Simulation summary

compound; space group; system; method; remark; work function [eV]
Cs2BiF6; P-3m1; (10-10) surface, 11.2 Å film; DFT (PBEsol); -; 5.19
MoGeSi; P4/mmm; (110) surface, 4.6 Å film; HSE06 hybrid DFT; -; 4.47
TaPtS₂Se₂; -; 2D sheet; HSE06 hybrid DFT; doubtful; 4.64
Ni₄Au₂Sn₇(100) surface; C2/m; 19.7 Å thin film; vdW-DF3-opt1; -; 4.65
PdRhSe₃(101̄0) surface; R3̄; 5.5 Å thin film; r2SCAN meta-GGA; -; 5.42
RuNi₂Cu(112̄0) surface; R3m; 7.7 Å thin film; r2SCAN+rVV10; -; 4.32
RhAl₃(0001) surface; P6₃/mmc; 7.7 Å thin film; BLYP; -; 3.40
Ag₈Cu(100) surface; C2/m; 8.7 Å thin film; WC; -; 4.37
Al5Se8; F-43m; (001) surface, 15.6 Å film; r2SCAN meta-GGA; -; 5.77
Ta₅Te₂; I4/mmm; 2D sheet, 2-layer slab; rev-vdW-DF2; -; 3.81
Sc₃Zn₇Ga₂(100) surface; C2/m; 12.7 Å thin film; HSE06 hybrid DFT; -; 3.79
L10 VIr(101) surface; P4/mmm; 13.1 Å thin film; DFT-LDA; -; 4.40
YGa₃Al₂(112̄0) surface; P3̄m1; 11.3 Å thin film; r2SCAN+SOC; -; 4.10
Au₅Al(101̄0) surface; P6̄2m; 12.9 Å thin film; r2SCAN meta-GGA; doubtful; 4.96
Y3RhIn2Al3; P-62m; (10-10) surface, 12.3 Å film; DFT-LDA; -; 3.69
Sr4Mg3Ag; -; (110) film, about 11 Å thick (on the ordered crystal's own axes), with Ba for the outermost Sr; DFT (PBEsol); -; 2.62